Calculated properties

When the reaction Hacac → acac* + H* (by O-H scission; Hacac = acetylacetone (enol)) on bare (111) face of platinum (1.07 nm² cell) is calculated with r2SCAN+rVV10 (remark: its electronic state is in doubt), the q_B(reacting Pt, TS) from Bader charge analysis is 0.15 e and the q_B(reacting H, TS) from Bader charge analysis is 0.32 e.